Interstitial O in Nb4N3 [I4/mmm] (O takes a site of N and pushes that atom out, under 1 bar of O2, if no compound forms) was studied in PBEsol on rescaled r²SCAN geometries (remark: not checked against measurements; the lowest interstitial has a host atom off its site, which may take a high barrier to reach; in the undisturbed crystal it would dissolve less, bind to vacancies more strongly and perhaps move faster; beyond the dilute limit, so only a formal value), where its log₁₀ solubility of O (O/host atomic ratio) at 100 °C equals 31.5, its log₁₀ solubility of O (O/host atomic ratio) at 400 °C equals 15.5 and its log₁₀ solubility of O (O/host atomic ratio) at 800 °C equals 8.1.